Simulation summary

Within B3LYP-D4/C-PCM, the second transition state in the aqueous cleavage of the Ge-O bond of Ge(GeH3)3-OH (a cluster model of germanium) by water (3 further explicit waters, in pure water, associative path; at this point: Ge-O breaks and 2 H transfers) is found to have a Ge-O distance (bond to the leaving group) of 2.373 Å and a magnitude of the imaginary frequency of 316 cm-1.

boundary diffusion of Ru in fcc Ir along the Σ11 (113)[1-10] symmetric tilt boundary was studied in RPBE (remark: the same calculation in r2SCAN missed its lab check; not relaxed in its magnetic state), where its segregation energy from its most stable site in bulk Ir (negative if bound) equals 0.00 eV.

Br on P's site in InAl3P4 (space group P-43m) (an ordered alloy) was studied in HSE06 hybrid DFT (remark: a further charge may be stable), where its highest stable charge equals 2 e and its lowest stable charge equals 0.00 e.

the hydrogen interstitial (H_i) in the vicinity of the bixbyite In2O3(001)–amorphous Al2O3 interface (amorphous Al2O3 layer, 0.4 Å away from interface 2, bonded to 1 oxygen when the charge is +1 and to 1 indium when it is -1) was studied in r2SCAN meta-GGA (remark: one site in one model; shallow levels aren't counted), where its stable charge across the gap of bixbyite In2O3 equals 1 e.

Within r2SCAN meta-GGA, an O atom (of a hydroxyl; neighbours Ga at 1.88 Å (which has 4 O), Ga at 1.95 Å (5 O); H at 1.011 Å; 1.01 Å from the defect) at interstitial H (charge +1; as a hydroxyl; nearest metals Ga at 2.3 Å, Ga at 2.5 Å, Ga at 2.5 Å, Ga at 2.9 Å and Zn at 3.0 Å) in amorphous In-Ga-Zn oxide (In:Ga:Zn = 2:3:1) (remark: not checked against measurements; a learned potential made the glass; includes a lasting rearrangement of the glass; without the cell's charged background, about 0.2 eV higher per unit of positive charge; with the core hole its sign may differ) is found to have an initial-state O 1s binding-energy shift (relative to its element's mean in the defect-free film) of 0.46 eV and an initial-state O 1s binding-energy shift (relative to the same atom without the defect) of 0.82 eV.

A Zn atom (bonded to 4 O; 3.61 Å from the defect) at interstitial H (charge -1; as a hydroxyl; nearest metals Zn at 2.6 Å, Zn at 2.6 Å, In at 2.6 Å, In at 2.8 Å and In at 2.8 Å) in a-In–Ga–Zn–O with cation ratio In:Ga:Zn = 2:1:3 was studied in LAK on r2SCAN geometries (remark: such values missed their lab check; a learned potential made the glass; it may ionize in a larger cell; metals trap two of the electrons, and in HSE06 such forms are almost never as stable as charge +1; includes a lasting rearrangement of the glass), where its quadrupole coupling C_Q of ⁶⁷Zn equals 24.9 MHz.

the V_O + 2H defect close to the orthorhombic Hf0.5Zr0.5O2(100)/amorphous SiO2 interface (5.9 Å from interface 1, on the orthorhombic Hf0.5Zr0.5O2 side) was studied in HSE06 hybrid DFT (remark: one site in one model; a broken-symmetry spin state; not checked against measurements), where its binding energy (positive if bound) relative to 2 free H atoms (charge -2 before and after) equals 5.71 eV.

the aqueous cleavage of the Si-H bond of Si-H on the dimer of a nine-atom cage cut from Si(100) and capped with H (a cluster model of silicon) by F⁻ with NH4⁺ (microsolvated by 3 additional H2O, c(preassociated etchant) = 1 mol/L, associative path) was studied in PBE0-D3(BJ)/SMD//B3LYP-D4 (remark: this method missed its lab check), where its Gibbs energy of the reactant complex relative to the separated reactants (25 °C) equals 25.6 kJ/mol, its Gibbs energy of the first transition state relative to the separated reactants (Si-F forms, 25 °C) equals 71.9 kJ/mol, its Gibbs energy of the intermediate relative to the separated reactants (adduct, 25 °C) equals 62.7 kJ/mol, its Gibbs energy of the second transition state relative to the separated reactants (Si-H breaks and H transfer, 25 °C) equals 115.8 kJ/mol and its Gibbs energy of the product complex relative to the separated reactants (25 °C) equals 5.2 kJ/mol.

The (S_{O}–Sn_{Hf}) defect complex in baddeleyite-type HfO2 (charge -1, spin 1/2, on the O site with 3 Hf at a mean 2.08 Å, about C1 symmetry, nucleus: S with 1 Sn at 2.38 Å, 3 Hf at 2.39 to 3.06 Å and 1 O at 2.69 Å, part of the defect, 2.38 Å from the atom with the most spin) was studied in PBEsol on HSE06 geometries (remark: this charge is never the stable one; the isotropic part lacks core polarization), where its isotropic ³³S hyperfine coupling a equals 34.2 MHz and its axial ³³S hyperfine coupling b (A∥ = a + 2b) equals 14.6 MHz.

Within B3LYP-D4/C-PCM, the second transition state (TS2) of H3O⁺-assisted hydrolytic cleavage of the Si–N bond in the Si3N4 cluster model Si(NH2)3–NH2 in water (1 further explicit water, etchant at 1 mol/L, associative path; at this point: 2 H transfers) is found to have a Si-N distance (bond to the leaving group) of 1.998 Å and a magnitude of the imaginary frequency of 1223 cm-1.

A C atom (bonded to 1 C at 1.65 Å and 3 Si at 1.91 to 1.95 Å; bonded to the added C; 5.5 Å into the 4H-SiC from the interface) at C on Si's site (charge 0; 6.8 Å into the 4H-SiC from the interface) in a stack of SiO2/4H-SiC(11-20) structure after nitridation was studied in PBEsol ΔSCF on HSE06 geometries (remark: atoms' shifts narrowly missed their lab check; one small model of the interface), where its core-level C 1s binding-energy shift (relative to the same atom without the defect) equals 0.64 eV, its initial-state part of the C 1s shift (relative to the same atom without the defect) equals 0.75 eV and its final-state (screening) part of the C 1s shift (relative to the same atom without the defect) equals -0.11 eV.

Within LAK ΔSCF on r2SCAN geometries, an O atom (neighbours Zn at 1.94 Å (which has 3 O), Ga at 1.94 Å (4 O), Ga at 1.97 Å (4 O), Zn at 2.37 Å (4 O); 2.0 Å from the defect) at an O vacancy (charge +2; the missing O was bonded to 2 Ga and 1 Zn; nearest metals Ga at 1.6 Å, Ga at 2.0 Å, Zn at 2.4 Å, Ga at 3.3 Å and Zn at 3.3 Å) in a-In–Ga–Zn–O with cation ratio In:Ga:Zn = 1:3:6 (remark: not checked against measurements; a learned potential made the glass; includes a lasting rearrangement of the glass; without the cell's charged background, about 0.2 eV higher per unit of positive charge) is found to have a core-level O 1s binding-energy shift (relative to its element's mean in the defect-free film) of 1.08 eV.

Within HSE06-D3(BJ)//r2SCAN+rVV10, the reaction F* + H* → HF(g) (recombinative desorption) at facing atoms of two dimer rows (Ge-F and Ge-H) on otherwise uncovered silicon (001) surface with 2×1 periodicity (2.36 nm² surface cell) (remark: r2SCAN+rVV10 missed its lab check on barriers; a state with two lone dangling bonds may have a lower, spin-polarized form) is found to have an activation barrier of 1.91 eV and a reverse barrier (from the adsorbed products) of 1.00 eV.

The (Zr_{B}–Va_{B}) defect complex in cubic BAs (most stable configuration on the diffusion path) was studied in r2SCAN meta-GGA (remark: a rival form or path lies close; not checked against measurements), where its lowest principal value of the elastic dipole (positive if it expands the crystal) (charge -2, Fermi level at the valence band top) equals -1.5 eV, its middle principal value of the elastic dipole (positive if it expands the crystal) (charge -2, Fermi level at the valence band top) equals 23.6 eV and its highest principal value of the elastic dipole (positive if it expands the crystal) (charge -2, Fermi level at the valence band top) equals 24.3 eV.

Within LAK on r2SCAN geometries, a Zn atom (bonded to 5 O; 3.99 Å from the defect) at an O vacancy (charge 0; the missing O was bonded to 3 In; nearest metals In at 1.6 Å, In at 2.0 Å, In at 2.4 Å, Zn at 3.1 Å and In at 3.5 Å) in amorphous In-Zn oxide (In:Zn = 2:1) (remark: such values missed their lab check; a learned potential made the glass) is found to have a quadrupole coupling C_Q of ⁶⁷Zn of -15.9 MHz.

The reaction O(g) → O(surface) on Ge(100)-(2×1), with one H on each dimer atom, after adsorbing 12.5 O per nm² (1.28 nm² cell) was studied in HSE06//r2SCAN+rVV10 (remark: r2SCAN+rVV10 missed its lab check on metals; a rebuilt layer, which a real surface needn't reach), where its mean reaction energy (from zero up to this coverage) equals -5.33 eV.

An O atom (bonded to 3 In and 1 Zn; 3.44 Å from the defect) at an O vacancy holding two H (charge 0; as two H on metals; the missing O was bonded to 3 In; nearest metals In at 2.0 Å, In at 2.3 Å, In at 2.5 Å, Zn at 2.9 Å and In at 3.4 Å) in a-In-Zn-O (cation ratio In:Zn = 5:1) was studied in r2SCAN meta-GGA (remark: not checked against measurements; a learned potential made the glass; with the core hole its sign may differ), where its initial-state O 1s binding-energy shift (relative to its element's mean in the defect-free film) equals 0.43 eV and its initial-state O 1s binding-energy shift (relative to the same atom without the defect) equals -0.16 eV.

Within r2SCAN+rVV10, the reaction O-SiH2(NEt2)* + NH3 → O-SiH(NH2)(NEt2)* + H2 (co-reactant's ligand exchange; following O-H* + SiH2(NEt2)2 → O-SiH2(NEt2)* + HNEt2; the grafted Si is bonded to one O of the surface) on α-cristobalite SiO2(101) with 4.9 single silanols per nm² (1.63 nm² cell) is found to have a Si-N distance at the transition state (a bond that the reaction forms) of 1.88 Å, a H-O distance at the transition state (a bond that the reaction forms) of 1.72 Å, a H-H distance at the transition state (a bond that the reaction forms) of 1.02 Å, a N-H distance at the transition state (a bond that the reaction breaks) of 1.05 Å, a O-H distance at the transition state (a bond that the reaction breaks) of 1.19 Å and a Si-H distance at the transition state (a bond that the reaction breaks) of 1.96 Å.

Within harmonic transition-state theory on optB88-vdW//rev-vdW-DF2, CH3OH(ads) → CH3O(ads) + H(ads) on acetylacetonate-covered Rh(211) (1.7 ligands/nm²) (1.78 nm² cell, acac: acetylacetonate) (remark: the same calculation in rev-vdW-DF2 missed its lab check on clean surfaces' barriers; the barrier may be too high, as the path starts above the reactants' lowest state) is found to have a log10 of the forward rate constant in s⁻¹ (200 °C) of 6.1, a log10 of the forward rate constant in s⁻¹ (300 °C) of 7.4, a log10 of the forward rate constant in s⁻¹ (400 °C) of 8.3 and a log10 of the backward rate constant in s⁻¹ (300 °C, per site at unit coverages) of 3.8.

Within HSE06-D3(BJ)//r2SCAN+rVV10, the reaction Si(SiH3)4(g) → Si(SiH3)3* + SiH3* (dissociative adsorption; Si(SiH3)3 goes to the Si adatom and SiH3 to the Si rest atom) at an adatom and the nearest rest atom (bare Si and bare Si) on clean Si(111)-2×2 adatom surface (1.54 nm² surface cell) (remark: not checked against measurements) is found to have an adsorption energy before reaction (negative if bound) of -0.91 eV and a reaction energy (from the separated reactants to the product) of -2.85 eV.

Within RPBE on r2SCAN+rVV10 geometries, a short-circuited TiN(111)/Al0.67Sc0.33N(0001)/TiN(111) capacitor with a wurtzite film and Ti-terminated electrodes (8 cation planes thick, ordered alloy with zigzag chains of the rarer cation, rock-salt TiN strained to fit the film, abrupt single-domain model, with 1 N removed and 1 O added for each outermost cation at its top interface, polarized toward the top interface) (remark: not checked against measurements; the electrode is strained by up to 5.6%; includes any change in the interface's reconstruction) is found to have an energy change from the stoichiometric interface (relative to N2 and O2 at 0 K, uncorrected) of -2.45 eV per N replaced.

The etch step CH3F(g) → CH3 (on 1 O) + F (on 3 La), with the surface's La-O formed (CH3F breaking its C-F bond) on bare hexagonal La2O3(0001) (1.20 nm² cell) was studied in transition-state theory on HSE06-D3(BJ)//r2SCAN+rVV10 (remark: not checked against measurements), where its log10 of the rate of crossing the barrier in s⁻¹ (from the gas at 1 Torr, per free site, 25 °C) equals -29.4, its log10 of the rate of crossing the barrier in s⁻¹ (from the gas at 1 Torr, per free site, 250 °C) equals -15.8, its log10 of the rate of crossing the barrier in s⁻¹ (from the gas at 1 Torr, per free site, 600 °C) equals -8.3, its log10 of the rate constant of crossing the barrier in s⁻¹ (from the adsorbed state, 25 °C) equals -25.8, its log10 of the rate constant of crossing the barrier in s⁻¹ (from the adsorbed state, 250 °C) equals -9.7 and its log10 of the rate constant of crossing the barrier in s⁻¹ (from the adsorbed state, 600 °C) equals -1.1.

an extra Zr atom in amorphous Ta75Si25 (relaxed from the largest voids, mean over sites) was studied in RPBE on r2SCAN geometries (remark: not checked against measurements; a learned potential made the glass), where its solution energy (against bulk Zr) equals 1.49 eV.

The point defect Al_{Ru} in RuSi (space group Pm-3m, #221) was studied in optB86b-vdW on r2SCAN geometries (remark: not checked against measurements; may not be converged with the cell's size), where its solution energy (against bulk Al and bulk Ru) equals 2.92 eV.